Within GGA-PBE, CaF2-type NiSi2 is found to have an a-axis length of 5.443 angstrom, a D_calc of 4.730 g/cc, an average nearest-neighbor distance of 2.357 angstrom and a shortest interatomic contact of 2.357 angstrom. In the lab, it shows a = 5.406 Å (cubic) and a density of 4.8 g/cm³ (300 K).